Computed values

We ran r2SCAN meta-GGA on PdSn on c-BN(110) and found that its interface energy is 3.76 J m⁻². We ran r2SCAN meta-GGA on the interface between TaIr3 and SiGe(110) and found that its interface energy is 0.36 J m⁻². We ran r2SCAN meta-GGA on Ag3In on Si(111) and found that its interface energy is 0.67 J m⁻². We ran r2SCAN meta-GGA on the interface between Y5Si3 and Si(100), with interfacial As and found that its interface energy is -0.04 J m⁻². When the interface between HfRu and GaN(0001) is calculated with r2SCAN meta-GGA, the interface energy is 1.99 J m⁻². We ran r2SCAN meta-GGA on Y3Au2 on InAlP2(001) and found that its interface energy is -1.47 J m⁻². We ran r2SCAN meta-GGA on the interface between NbSi2 and GaN(000-1) and found that its interface energy is 1.39 J m⁻². When the interface between Y3Si5 and Si(110), with interfacial Pt is calculated with r2SCAN meta-GGA, the interface energy is 0.17 J m⁻². When Lu3Si5 on Si(110), with segregated As is calculated with r2SCAN meta-GGA, the interface energy is 0.51 J m⁻². We ran r2SCAN meta-GGA on the interface between TaNi2 and InP(110) and found that its interface energy is 0.87 J m⁻². When the interface between Er3Si5 and Si(111), with interfacial W is calculated with r2SCAN meta-GGA, the interface energy is 0.98 J m⁻². We ran r2SCAN meta-GGA on the interface between ScSn2 and c-BN(001) and found that its interface energy is 3.12 J m⁻². We ran r2SCAN meta-GGA on IrO2 on InGaP2(001) and found that its interface energy is -1.36 J m⁻². When the interface between HfGe and 4H-SiC(000-1) is calculated with r2SCAN meta-GGA, the interface energy is 1.78 J m⁻². We ran r2SCAN meta-GGA on the interface between Mo2N and Ge(111) and found that its interface energy is 1.24 J m⁻². When the interface between Pd and InGaAs2(110) is calculated with r2SCAN meta-GGA, the interface energy is -1.35 J m⁻². We ran r2SCAN meta-GGA on the interface between RhGa and O-terminated diamond(110) and found that its interface energy is 0.30 J m⁻². We ran r2SCAN meta-GGA on the interface between RuB2 and 6H-SiC(000-1) and found that its interface energy is 1.81 J m⁻². We ran r2SCAN meta-GGA on ZrCu5 on F-terminated diamond(111) and found that its interface energy is -3.94 J m⁻². When the interface between Ni2In3 and InAlP2(001) is calculated with r2SCAN meta-GGA, the interface energy is 0.84 J m⁻². We ran r2SCAN meta-GGA on the interface between YAg and GaAs(100) and found that its interface energy is -1.28 J m⁻². When the interface between Nb2AlC and c-BN(110) is calculated with r2SCAN meta-GGA, the interface energy is 2.55 J m⁻². When the interface between Nb3Ir and 3C-SiC(100) is calculated with r2SCAN meta-GGA, the interface energy is 2.21 J m⁻². When NbB on 4H-SiC(000-1) is calculated with r2SCAN meta-GGA, the interface energy is 2.83 J m⁻². We ran r2SCAN meta-GGA on the interface between Ta2Ni and GaP(100) and found that its interface energy is 0.40 J m⁻². We ran r2SCAN meta-GGA on the interface between LaRh2 and AlGaN2(10-10) and found that its interface energy is 0.96 J m⁻². We ran r2SCAN meta-GGA on the interface between Zr5Si3 and Si(100), with interfacial In and found that its interface energy is 0.90 J m⁻². We ran r2SCAN meta-GGA on Rh2Ge on BP(001) and found that its interface energy is 0.92 J m⁻². We ran r2SCAN meta-GGA on TiN on c-BN(110) and found that its interface energy is 4.12 J m⁻². When the interface between Ti2In5 and AlN(10-10) is calculated with r2SCAN meta-GGA, the interface energy is 1.66 J m⁻². We ran r2SCAN meta-GGA on CuS on Si(110) and found that its interface energy is 1.11 J m⁻². When the interface between PtSn and Ge(100) is calculated with r2SCAN meta-GGA, the interface energy is 0.69 J m⁻².